DFT results

Sr2Mn2OTe2F2 (I4/mmm), -1.5% uniaxial strain parallel to [110] by HSE06 hybrid DFT → theoretical VBM–CBM gap 2.34 eV
KLiZnO2 (P3m1) by DFT-LDA → theoretical VBM–CBM gap 1.73 eV